Calculated properties

Compound; Space group; System; experiment; Functional; Remark; Result
tetragonal PdPb2(110) surface; No. 140; -; -; RPA, on RPBE's structures; -; "hydrogen adsorption energy in the random phase approximation 0.20 eV; CO adsorption energy (RPA) -0.25 eV; RPA adsorption energy of H relative to that of CO 0.44 eV"
keatite (SiO2); P43212; -; -; DD-r²SCANH; -; bandgap difference (lowest direct − fundamental, DD-r2SCANH) 0.04 eV
orthorhombic ZrTe5; No. 63; -; Young's modulus 110 GPa (orthorhombic, single crystal, 298 K, approximate value, flexural mode, vibrating reed); r²SCAN; -; "shear modulus G 10 GPa; elastic modulus 24 GPa"
trigonal Cu2GaAlO4(10-10) surface; No. 164; -; -; r²SCAN; on (10−10); NH3 dissociation barrier starting from the gas-phase molecule at the r2SCAN level 0.00 eV
monoclinic CuCdAlTe3; No. 8; -; -; an optimally tuned hybrid (PBE-based, with a spin-orbit correction); -; calculated difference between the minimum direct gap and the fundamental gap with the optimally tuned hybrid functional 0.00 eV
orthorhombic SrNiIr; No. 74; -; -; r²SCAN+rVV10; -; "largest local moment 0.29 μ_B; magnetization 0.07 T; absolute value of the spin polarization at E_F 4 %; energy change from FM to the most stable non-FM ordering 4 meV per magnetic atom"
monoclinic NaTaN2; No. 13; -; -; r²SCAN; -; average volume per atom 11.9 Å^3/atom
Zr2CoSi2; C2/m; (20-1) surface; -; r²SCAN+rVV10; -; workfunction 3.34 eV
tetragonal HoRh2Sn(100) surface; No. 139; -; -; r²SCAN; -; surface energy σ 1.26 J m-2
orthorhombic Mg2NbN3; No. 36; -; -; HSE06; -; calculated E_g^dir 3.96 eV
orthorhombic ErMnGe(201) surface; No. 62; -; -; r²SCAN; -; workfunction 3.65 eV
monoclinic ScZr15Si16; No. 8; -; -; r²SCAN; -; "shear modulus G 96 GPa; elastic modulus 236 GPa"